DFT (r2SCAN) predicts that trigonal Sc2ZrN3 (space group P-3m1) has a bulk modulus B0 of 228 GPa. AMSET without the carriers' screening of phonons (r²SCAN's bands fitted to HSE06's, with spin-orbit coupling) predicts that cubic La2CdO4 (space group Fd-3m) has an AMSET-calculated electron mobility μe at 900 K of 9 cm²/(V s), an AMSET-calculated power factor (PF) at 900 K, maximised over electron concentration of 2.3 μW/(cm K²), an AMSET-predicted Seebeck coefficient α at 900 K for 10¹⁹ cm⁻³ electron doping of -295 uV/K, a maximum figure of merit zT under electron doping at 900 K using an assumed lattice thermal conductivity of 0.17, an AMSET-calculated n-type mobility at 900 K along the axis with the second-highest mobility of 9 cm²/(V s) and an intrinsic electron–polar-phonon scattering rate at 900 K of 458.9 per ps. Boltzmann equation in r²SCAN predicts that Au2SiO3 (space group Cmcm) has a wave-like tunneling fraction of the lattice thermal conductivity at 300 K from the Boltzmann transport equation with r2SCAN of 12.85 %, a max-to-min anisotropy ratio of the phonon thermal conductivity at 300 K from r²SCAN BTE calculations of 2.76, a minimum over directions of the r2SCAN lattice thermal conductivity (LTC) at 300 K of 1.76 W m⁻¹ K⁻¹, an average phonon broadening relative to mode frequency at 300 K from the BTE with the r2SCAN functional of 6.45 % and an orientation-averaged phonon thermal conductivity at 300 K from r²SCAN Boltzmann transport calculations of 2.87 W m⁻¹ K⁻¹. DFT (r2SCAN) gives ZrAgZn (space group I4mm) a ΔHf of -0.1 eV per atom.